First-principles data

Within r2SCAN meta-GGA, tetragonal gadolinium palladium silicide (GdPd2Si2) (space group I4/mmm) is found to have a % change in a per 1% change in cell volume of 0.40 and a relative change in cell parameter c (%) for a relative volume change of 1% of 0.19.
orthorhombic zinc metasilicate (space group Pbca) was studied in r2SCAN meta-GGA, where its % change in a per 1% change in cell volume equals 0.26, its relative change in lattice constant b (%) for a volume expansion of 1% equals 0.25 and its relative change in cell parameter c (%) for a relative volume change of 1% equals 0.49.